First-principles data

When BAl3N4 [Cm] is calculated with PET-OMAD-S (machine-learned potential), the energy of formation is -1.25 eV/atom.

When Sr3ZrTi2O9 [Cmmm] is calculated with MACE-MPA-0 (machine-learned potential), the energy of formation is -3.30 eV/atom.

We ran PBE+D3(BJ) on a nanosheet of PtZrS2Se2 [Pm] (1-layer slab) and found that its energy of formation is -0.79 eV/atom.

When GeBiSbTe4 [R3m] is calculated with PET-OMAD-S (machine-learned potential) (remark: doubtful: it includes the strain energy of another functional's geometry), the energy of formation is -0.15 eV/atom.

When Al4AgNiCo2 [Pmmm] is calculated with PBEsol, the energy of formation is -0.46 eV/atom.

We ran SevenNet-0 (machine-learned potential) on AlGa3O6 [Cm] and found that its energy of formation is -2.18 eV/atom.

We ran rev-vdW-DF2 on a nanosheet of HfSeTe [P3m1] (1-layer slab) and found that its energy of formation is -1.09 eV/atom.

We ran SevenNet-0 (machine-learned potential) on Al5Mg [C2/m] and found that its energy of formation is 0.02 eV/atom.

We ran optB88-vdW on NbBiSrBaO6 [I-4] and found that its energy of formation is -2.83 eV/atom.

When WThB4 [Cmmm] is calculated with revTPSS (remark: doubtful: it includes the strain energy of another functional's geometry), the energy of formation is -0.61 eV/atom.

We ran MACE-MPA-0 (machine-learned potential) on VTa5N6 [P-6] and found that its energy of formation is -0.98 eV/atom.

When ordered Al0.75Ga0.25N [P-43m] is calculated with PET-OMat-S (machine-learned potential), the energy of formation is -1.21 eV/atom.

We ran PBE on Ga6Al2CaBa [C222] and found that its energy of formation is -0.35 eV/atom.

When Ni2GeSi [P21] is calculated with PBE (remark: doubtful: it includes the strain energy of another functional's geometry), the energy of formation is -0.24 eV/atom.

We ran LDA on HfTaSi4 [P21/m] (remark: doubtful: it includes the strain energy of another functional's geometry) and found that its energy of formation is -0.51 eV/atom.

We ran r2SCAN on ScMnNi2P2 [Pmc21] (remark: doubtful: it includes the strain energy of another functional's geometry) and found that its energy of formation is -0.94 eV/atom.